Simulation summary

Within DFT-r2SCAN, Sc3Zr2 (C2/c) is found to have an atomic volume of 24.0 Å³ per atom. Within DFT-r2SCAN, Hf3ZrC2Sb2 (P3m1) is found to have an atomic volume of 17.5 Å³ per atom.